Computed values

DFT (r2SCAN) predicts that ordered Cd₀.₈Mg₀.₂Se (I-4m2) has a calculated minimum direct energy gap of 1.367 eV.